crystal & space group & functional & interband ε2 (0.5 eV) & interband ε2 (0.75 eV) & interband ε2 (1 eV) & interband ε2 (1.25 eV) & interband ε2 (1.5 eV) & interband ε2 (2 eV) \\
\hline
Mg4IrAu2 & #166 & r²SCAN & 38 & 29 & 24 & 18 & 19 & 20 \\